DFT results

| Crystal | Symmetry | Case | Method | Remark | Result |
|---|---|---|---|---|---|
| Ag | Fm-3m, No. 225 | interstitial chlorine atom at the 1/2⟨110⟩ edge dislocation, 1/2⟨110⟩(111) slip system, dislocation line along ⟨112⟩, one defect every 9.9 Å along the dislocation | PBEsol | the same calculation in r2SCAN missed its lab check | binding energy to the dislocation (positive = attractive) 1.65 eV |
| SiC | P63mc, No. 186 | As substituting for Si at the 90° Si-core basal Shockley partial, 4H polytype, Burgers vector 1/3⟨1-100⟩, line along ⟨11-20⟩, glide plane (0001), core structure: glide set, with the double-period reconstruction, one defect per 12.3 Å of line | dielectric-dependent r2SCAN hybrid on r2SCAN geometries | the same calculation in r2SCAN missed its lab check in Si | dislocation binding energy of the defect with charge +1, positive if attractive 0.95 eV |
| GaAs | F-43m, No. 216 | germanium on the gallium sublattice at the Ga-core 30° Shockley partial dislocation, Burgers vector 1/6⟨112⟩, line along ⟨110⟩, glide plane (111), core structure: glide set, with its core atoms paired along the line, one defect per 16.0 Å of line | HSE06 on r2SCAN geometries | the same calculation in r2SCAN missed its lab check in Si; includes the potential of a charged line, which depends on the cell | dislocation binding energy of the defect with charge +1, positive if attractive 0.78 eV |
| InP | F-43m, No. 216 | Se_P at the In core of the 30° Shockley partial dislocation, Burgers vector 1/6⟨112⟩, line along ⟨110⟩, glide plane (111), core structure: glide set, with its core atoms paired along the line, one defect per 16.7 Å of line | HSE06 on r2SCAN geometries | the same calculation in r2SCAN missed its lab check in Si; includes the potential of a charged line, which depends on the cell | dislocation binding energy of the defect with charge +1, positive if attractive 0.29 eV |
| AlAs | F-43m, No. 216 | O_As at the Al core of the 30° Shockley partial dislocation, Burgers vector 1/6⟨112⟩, line along ⟨110⟩, glide plane (111), core structure: glide set, with its core atoms paired along the line, one defect per 16.1 Å of line | r2SCAN | this method missed its lab check in Si | dislocation binding energy of the defect with charge 0, positive if attractive 0.98 eV |
| Ge | Fd-3m, No. 227 | 90° Shockley partial dislocation with an Cu interstitial, Burgers vector 1/6⟨112⟩, line along ⟨110⟩, glide plane (111), core structure: glide set, with the single-period reconstruction, one defect per 16.1 Å of line | HSE06 on r2SCAN geometries | the same calculation in r2SCAN missed its lab check in Si; the clean core has a lower form, which was corrected for; an electronic state is unsure | defect–dislocation interaction energy at E_F = E_g/2 above the VBM, attraction counted as positive, charge -1 at the core and +1 in bulk 0.66 eV; dislocation binding energy of the defect with charge +1, positive if attractive 0.49 eV |
| Rh | Fm-3m | P on Rh's site at the 1/2⟨110⟩ edge dislocation, Burgers vector 1/2⟨110⟩, line along ⟨112⟩, glide plane (111), one defect per 9.3 Å of line | PBEsol | the same calculation in r2SCAN missed its lab check in other metals | binding energy to the dislocation (positive = attractive) 1.00 eV |
| Si | Fd-3m, No. 227 | Cr_Si at a Lomer edge dislocation, Burgers vector 1/2⟨110⟩, line along ⟨110⟩, glide plane (001), core structure: 5/7 ring, one defect per 15.4 Å of line | dielectric-dependent r2SCAN hybrid on r2SCAN geometries | the same calculation in r2SCAN missed its lab check; may be much too strong, as the cell's other dislocations add to the shear; the crystal between the cell's cores is strongly sheared | defect–dislocation interaction energy at E_F = E_g/2 above the VBM, attraction counted as positive, charge -1 at the core and 0 in bulk 1.14 eV |
| GaP | F-43m, No. 216 | magnesium on the gallium sublattice at the Ga-core 30° Shockley partial dislocation, Burgers vector 1/6⟨112⟩, line along ⟨110⟩, glide plane (111), core structure: glide set, with its core atoms paired along the line, one defect per 15.4 Å of line | dielectric-dependent r2SCAN hybrid on r2SCAN geometries | the same calculation in r2SCAN missed its lab check in Si; includes the potential of a charged line, which depends on the cell | dislocation binding energy of the defect with charge -1, positive if attractive 0.24 eV |
| C | Fd-3m, No. 227 | C-site Al impurity at the 90-degree Shockley partial dislocation, Burgers vector 1/6⟨112⟩, line along ⟨110⟩, glide plane (111), core structure: glide set, with the double-period reconstruction, one defect per 10.1 Å of line | r2SCAN | this method missed its lab check in Si | defect–dislocation binding energy at E_F = E_V + 0.01 eV, positive for attraction 3.53 eV; defect–dislocation binding energy at E_F = E_V + 3.88 eV, positive for attraction 3.46 eV |
| GaN | P63mc, No. 186 | substitutional Fe on the Ga site at a perfect basal ⟨a⟩ screw dislocation, Burgers vector 1/3⟨11-20⟩, line along ⟨11-20⟩, core structure: shuffle set, in the middle of a six-membered ring, one defect per 12.7 Å of line | HSE06 on r2SCAN geometries | the same calculation in r2SCAN missed its lab check in Si | dislocation binding energy of the defect with charge 0, positive if attractive 0.40 eV; dislocation binding energy of the defect with charge +1, positive if attractive 0.87 eV |
| AlN | P63mc, No. 186 | Sn substituting for Al at an a-type threading edge dislocation (TED), Burgers vector 1/3⟨11-20⟩, line along [0001], glide plane (1-100), core structure: 4 ring, one defect per 10.0 Å of line | r2SCAN | this method missed its lab check in Si; the clean core has a lower form, which was corrected for; the core shifts or is rebuilt, so it depends on the defects' spacing | defect–dislocation interaction energy at E_F = E_g/2 above the VBM, attraction counted as positive, charge -1 at the core and +1 in bulk 2.10 eV; dislocation binding energy of the defect with charge +1, positive if attractive 1.61 eV; dislocation binding energy of the defect with charge 0, positive if attractive 3.26 eV; dislocation binding energy of the defect with charge -1, positive if attractive 5.03 eV |
| CdTe | F-43m | interstitial Na at the Te core of the 30° Shockley partial, Burgers vector 1/6⟨112⟩, line along ⟨110⟩, glide plane (111), lowest core structure found, one defect per 18.5 Å of line | r2SCAN | this method missed its lab check in Si; includes the potential of a charged line, which depends on the cell | dislocation binding energy of the defect with charge +1, positive if attractive 0.79 eV |
| ZnSe | F-43m, No. 216 | N_Se at the Zn core of the 30° Shockley partial dislocation, Burgers vector 1/6⟨112⟩, line along ⟨110⟩, glide plane (111), core structure: glide set, unreconstructed, one defect per 16.0 Å of line | r2SCAN | this method missed its lab check in Si; includes the potential of a charged line, which depends on the cell | dislocation binding energy of the defect with charge -1, positive if attractive 0.83 eV |
| GaSb | F-43m | interstitial O at the Ga core of the 30° Shockley partial, Burgers vector 1/6⟨112⟩, line along ⟨110⟩, glide plane (111), core structure: glide set, with its core atoms paired along the line, one defect per 17.3 Å of line | HSE06 on r2SCAN geometries | the same calculation in r2SCAN missed its lab check in Si; an electronic state is unsure | defect–dislocation binding energy at E_F = E_V + 0.1 eV, positive for attraction 1.06 eV; defect–dislocation binding energy at E_F = E_V + 0.69 eV, positive for attraction 1.06 eV |
| ZnO | P63mc, No. 186 | Zn vacancy at the threading edge (a-type) dislocation, Burgers vector 1/3⟨11-20⟩, line along [0001], glide plane (1-100), core structure: 8 ring, one defect per 10.4 Å of line | r2SCAN | this method missed its lab check in Si; the core shifts or is rebuilt, so it depends on the defects' spacing | defect–dislocation interaction energy at E_F = E_g/2 above the VBM, attraction counted as positive, charge -1 at the core and -2 in bulk 2.32 eV; dislocation binding energy of the defect with charge 0, positive if attractive 2.46 eV; dislocation binding energy of the defect with charge -1, positive if attractive 2.42 eV; dislocation binding energy of the defect with charge -2, positive if attractive 2.07 eV |
| Ta | Im-3m | interstitial F at the 1/2⟨111⟩ edge dislocation, Burgers vector 1/2⟨111⟩, line along ⟨112⟩, glide plane (110), one defect per 8.0 Å of line | r2SCAN on PBEsol geometries | this method missed its lab check | binding energy to the dislocation (positive = attractive) 0.76 eV |
| W | Im-3m | interstitial N at the ⟨100⟩ edge dislocation, Burgers vector ⟨100⟩, line along ⟨011⟩, glide plane (011), one defect per 8.9 Å of line | RPBE on PBEsol geometries | the same calculation in r2SCAN missed its lab check | binding energy to the dislocation (positive = attractive) 3.15 eV |